Calculations on an O atom (bonded to 2 In and 2 Zn; 3.52 Å from the defect) at an O vacancy holding one H (charge +1; as H on metal; the missing O was bonded to 2 In, 1 Ga and 1 Zn; nearest metals Ga at 1.7 Å, In at 2.4 Å, Zn at 2.6 Å, In at 2.8 Å and Zn at 3.2 Å) in a-InGaZnO4 with HSE06 on r2SCAN geometries (remark: such values missed their lab check; a learned potential made the glass) yield a nuclear quadrupole coupling constant C_Q of ¹⁷O of -3.31 MHz.

Calculations on the reaction O-SiH(NMe2)2* + H → O-SiH(NMe2)* + HNMe2 (ligand's removal by a hydrogen atom; following O-H* + SiH(NMe2)3 → O-SiH(NMe2)2* + HNMe2; the grafted Si is bonded to one O of the surface) on hydroxylated α-cristobalite SiO2(101) with 4.9 single silanols per nm² (surface cell area 1.63 nm²) with r2SCAN+rVV10 yield a ZPE shift of the initial-state adsorption energy (before reaction) of 0.06 eV and a zero-point correction to ΔE_rxn, from the separated reactants to the separated products of 0.22 eV.

Calculations on the reaction PF2* → PF* + F* on Ru(0001) with r2SCAN+rVV10//rev-vdW-DF2 (remark: the same calculation in rev-vdW-DF2 missed its lab check) yield an activation energy (E_a) relative to the adsorbed reactant state of 0.70 eV.

With optB88-vdW//rev-vdW-DF2, we obtain for an adlayer of RuCp on Ru/Si-terminated CsCl-type RuSi(110) (0.97 nm² surface supercell) (remark: not checked against measurements; at best metastable in rev-vdW-DF2; a forced packing, past saturation) an E_f per adsorbate at 5.1 nm⁻² (average, referenced to Ru(s), CH4(g) and H2(g)) of 6.50 eV.

Calculations on the reaction HCl(g) → Cl(surface) + 1/2 H2(g) on initially bare TiN(100), after adsorbing 11.2 Cl per nm² (0.71 nm² cell) with rev-vdW-DF2//r2SCAN+rVV10 (remark: not checked against measurements; a rebuilt layer, which a real surface needn't reach) yield an average reaction energy from zero to this coverage of -0.93 eV.

Calculations on an In atom (bonded to 4 O; 3.65 Å from the defect) at an O vacancy (charge +2; the missing O was bonded to 1 Ga and 3 Zn; nearest metals Ga at 1.8 Å, Zn at 2.0 Å, Zn at 2.2 Å, Zn at 2.7 Å and In at 3.6 Å) in amorphous phase of In-Ga-Zn-O with 2:1:2 cation stoichiometry with LAK on r2SCAN geometries (remark: such values missed their lab check, which had only other elements; a learned potential made the glass) yield a C_Q(¹¹⁵In) of -177 MHz.

With r²SCAN, we obtain for Si lattice diffusion in bcc Mo (remark: this method missed its lab check) a migration energy of the Si–vacancy pair on Mo sites of 1.37 eV.

Calculations on an adatom of Au on free-standing monolayer 2H-MoS2 with r2SCAN+rVV10 (remark: not checked against measurements) yield a binding energy of the free neutral atom to the sheet (positive if bound) of 1.04 eV.